formula, symmetry, case, method, remark, result
magnesium hafnium arsenide (MgHfAs2), "R-3m, No. 166", "(11-20) face, 9.5 Å thick", hybrid DFT (HSE06), doubtful: it includes the strain energy of another functional's geometry, surface energy 1.22 J/m2
RhInBi intermetallic, "F-43m, No. 216", -, DFT (r2SCAN), -, density of states within about 0.2 eV of the Fermi level 0.416 states/eV per atom; mean Fermi velocity 7.771 10⁵ m/s
Pt2AuCu2Pd3, C2/m, -, DFT (r2SCAN), -, density 14.64 g/cm³; mean distance to the nearest neighbour 2.726 Å; lattice constant a 7.735 Å; lattice constant b 7.775 Å; lattice constant c 5.452 Å; β of the conventional cell 134.4 °
ScCu2AlGa2 intermetallic, "Cccm, No. 66", -, LDA (VWN), doubtful: it includes the strain energy of another functional's geometry, energy of mixing from ScCu2Al3 and ScCu2Ga3 in the P6/mmm structure -15.56 meV/atom